* Zr4InN2 [Cmcm], neutral vacancy on the Zr sublattice (3-fold site), periodic cell with 28 atoms: r2SCAN meta-GGA mean outward shift of the defect site's first shell of neighbours 0.112 Å, largest shift of a host atom 0.318 Å
* BaYCuNiO5 [P4mm], neutral vacancy on the Cu sublattice, periodic cell with 36 atoms: r2SCAN meta-GGA mean outward shift of the defect site's first shell of neighbours 0.133 Å, largest shift of a host atom 0.221 Å
* PuRh3 [Pm-3m], neutral Pu-on-Rh antisite, 32-atom cell: GGA-PBEsol mean outward shift of the defect site's first shell of neighbours 0.054 Å, largest shift of a host atom 0.114 Å
* Mg2PtGaO6 [R3], neutral vacancy on the Mg sublattice (site 1 of 2), periodic cell with 40 atoms: r2SCAN meta-GGA mean outward shift of the defect site's first shell of neighbours 0.090 Å, largest shift of a host atom 0.136 Å
* GeSi3 [Pmmn], neutral Si-on-Ge antisite defect, periodic cell with 32 atoms: r2SCAN meta-GGA mean outward shift of the defect site's first shell of neighbours -0.034 Å, largest shift of a host atom 0.034 Å
* Ga3Al3P5Sb [P3m1], neutral Al-on-Ga antisite defect (site 2 of 3), periodic cell with 36 atoms: r2SCAN meta-GGA mean outward shift of the defect site's first shell of neighbours 0.007 Å, largest shift of a host atom 0.028 Å
* Ba3MnSn2O9 [P-3m1], neutral Sn vacancy, 30-atom cell: r2SCAN meta-GGA mean outward shift of the defect site's first shell of neighbours 0.167 Å, largest shift of a host atom 0.218 Å
* Pb3S2Te [P-1], neutral Te vacancy, 24-atom cell: r2SCAN meta-GGA mean outward shift of the defect site's first shell of neighbours -0.134 Å, largest shift of a host atom 0.506 Å
* Lu5Tl3 [P63/mcm], neutral Lu vacancy (8-fold site), 32-atom cell: r2SCAN meta-GGA mean outward shift of the defect site's first shell of neighbours -0.119 Å, largest shift of a host atom 0.149 Å
* Ga2Al5Sb7 [R3m], neutral vacancy on the Ga sublattice (site 2 of 2), periodic cell with 42 atoms: r2SCAN meta-GGA mean outward shift of the defect site's first shell of neighbours -0.266 Å, largest shift of a host atom 0.321 Å
* In6GaNAs6 [P1], neutral vacancy on the As sublattice (site 5 of 6), periodic cell with 42 atoms: GGA-PBEsol (remark: doubtful: the cells may differ in a second way, such as a distortion that only some of them made, so their differences needn't come from the stated change) mean outward shift of the defect site's first shell of neighbours -0.397 Å, largest shift of a host atom 1.326 Å
* URh2Si2 [Fmmm], neutral vacancy on the U sublattice, periodic cell with 30 atoms: GGA-PBEsol mean outward shift of the defect site's first shell of neighbours -0.004 Å, largest shift of a host atom 0.074 Å
* LaIrAl6 [P4/mmm], neutral Ir-on-La antisite, 32-atom cell: r2SCAN meta-GGA mean outward shift of the defect site's first shell of neighbours -0.163 Å, largest shift of a host atom 0.603 Å
* Sn2SSeTe2 [C2/m], neutral Se-on-Sn antisite (next to 2 S, 2 Se and 2 Te), 36-atom cell: r2SCAN meta-GGA mean outward shift of the defect site's first shell of neighbours -0.039 Å, largest shift of a host atom 0.060 Å
* Zr5Pb3Sb [P63/mcm], neutral Zr-on-Pb antisite, 36-atom cell: r2SCAN meta-GGA mean outward shift of the defect site's first shell of neighbours 0.028 Å, largest shift of a host atom 0.127 Å
* VS2N3Br2 [P-1], neutral S-on-N antisite defect (site 2 of 3), periodic cell with 32 atoms: r2SCAN+D3(BJ) mean outward shift of the defect site's first shell of neighbours 0.313 Å, largest shift of a host atom 0.562 Å
* SrCa2Au [P4/mmm], neutral vacancy on the Ca sublattice, periodic cell with 32 atoms: r2SCAN meta-GGA mean outward shift of the defect site's first shell of neighbours 0.055 Å, largest shift of a host atom 0.761 Å
* In6GaAs5Sb2 [Cm], neutral vacancy on the In sublattice (site 6 of 6), periodic cell with 42 atoms: GGA-PBEsol mean outward shift of the defect site's first shell of neighbours -0.558 Å, largest shift of a host atom 0.605 Å
* Sr3Zn8Ga3 [P-1], neutral vacancy on the Ga sublattice (5-fold site), periodic cell with 28 atoms: r2SCAN meta-GGA mean outward shift of the defect site's first shell of neighbours 0.143 Å, largest shift of a host atom 0.498 Å
* SrMg11Pt [P-1], neutral Pt-on-Mg antisite (next to 8 Mg and 2 Pt), 26-atom cell: r2SCAN meta-GGA mean outward shift of the defect site's first shell of neighbours -0.127 Å, largest shift of a host atom 0.282 Å
* CdZnSSe [Pm], neutral vacancy on the Se sublattice (site 2 of 4), periodic cell with 32 atoms: r2SCAN meta-GGA mean outward shift of the defect site's first shell of neighbours -0.218 Å, largest shift of a host atom 0.813 Å
* Ba2Pt3PdGa4 [C222], neutral Pd-on-Ga antisite defect (site 1 of 3), periodic cell with 30 atoms: r2SCAN meta-GGA mean outward shift of the defect site's first shell of neighbours 0.139 Å, largest shift of a host atom 0.140 Å
* La6Ga2NO [Fm-3m], neutral Ga vacancy, 30-atom cell: r2SCAN meta-GGA mean outward shift of the defect site's first shell of neighbours 0.048 Å, largest shift of a host atom 0.072 Å
* LaCu2O4 [I41/a], neutral Cu vacancy, 28-atom cell: r2SCAN meta-GGA mean outward shift of the defect site's first shell of neighbours 0.286 Å, largest shift of a host atom 0.369 Å
* MgPb3S3Se [R3m], neutral vacancy on the Pb sublattice (site 2 of 3), periodic cell with 32 atoms: r2SCAN meta-GGA mean outward shift of the defect site's first shell of neighbours 0.059 Å, largest shift of a host atom 0.108 Å
* W2Mo3S4Se6 [Cm], neutral vacancy on the S sublattice (site 1 of 4), periodic cell with 30 atoms: r2SCAN+D3(BJ) mean outward shift of the defect site's first shell of neighbours -0.010 Å, largest shift of a host atom 0.129 Å
* WSiC2 [R3m], neutral vacancy on the W sublattice, periodic cell with 28 atoms: r2SCAN meta-GGA mean outward shift of the defect site's first shell of neighbours 0.055 Å, largest shift of a host atom 0.142 Å
* Sn4GeS4Se6 [P3m1], neutral Se-on-Sn antisite defect (site 2 of 4), periodic cell with 45 atoms: r2SCAN+D3(BJ) mean outward shift of the defect site's first shell of neighbours -0.036 Å, largest shift of a host atom 0.043 Å
* MgScPt [Pnma], neutral Sc-on-Mg antisite defect, periodic cell with 24 atoms: r2SCAN meta-GGA mean outward shift of the defect site's first shell of neighbours 0.029 Å, largest shift of a host atom 0.113 Å
* Sc2PbZrO6 [R3], neutral O vacancy (site 2 of 2), 30-atom cell: HSE06 hybrid DFT mean outward shift of the defect site's first shell of neighbours 0.075 Å, largest shift of a host atom 0.440 Å
* Lu5Ge3C [P6_3/mcm], neutral vacancy on the C sublattice, periodic cell with 36 atoms: r2SCAN meta-GGA mean outward shift of the defect site's first shell of neighbours 0.259 Å, largest shift of a host atom 0.280 Å
* Sr2InSn [Fm-3m], neutral Sr vacancy, 32-atom cell: r2SCAN meta-GGA mean outward shift of the defect site's first shell of neighbours -0.841 Å, largest shift of a host atom 1.417 Å